Simulation summary

amorphous InGaZnO4 (cooled at 270 K/ps), Ga atom (neighbours O at 1.82, 1.82 and 1.83 Å; nearest metal Zn at 2.75 Å; 2.15 Å from the defect) with the most spin in its sphere at an O vacancy (charge +1; the missing O was bonded to 1 In, 1 Ga and 1 Zn; nearest metals Zn at 1.7 Å, Ga at 2.1 Å, In at 2.5 Å, Ga at 3.2 Å and Ga at 3.5 Å); LAK on r2SCAN geometries (remark: a learned potential made the glass; this form is never the stable one in HSE06); s-orbital spin population in the atom's PAW sphere 0.056 electrons; p-orbital spin population in the atom's PAW sphere 0.087 electrons; n$_d$↑ − n$_d$↓ in the atom's PAW sphere 0.014 electrons